{"compound": "fluorinated monoclinic HfO2(-111), with 18.3 F per nm²", "system": "surface O atom (bonded to 3 Hf; 4.7 Å below the adsorbate-free surface's top heavy atom; one of 2 alike) beside intact adsorbed TaCl5, coverage 0.76 per nm²", "method": "r2SCAN+rVV10", "remark": "the surface is metastable, as it has a lower form; partly dissociated, with a bond stretched by over 18%; a bond of the surface opens", "shortest bond length O-Hf [Å]": 2.05, "longest bond length O-Hf [Å]": 2.09}